Zr3TiO8 [No. 38] by LDA → conduction-band effective mass 1.12 m0
Sr2HfTiO6 [P4/m] by r²SCAN → conduction-band effective mass 0.72 m0
MoTe4Br [No. 2], at 4 GPa by r2SCAN+D3(BJ) → conduction-band effective mass 0.34 m0
cubic perovskite KMgF3 by WC → conduction-band effective mass 0.51 m0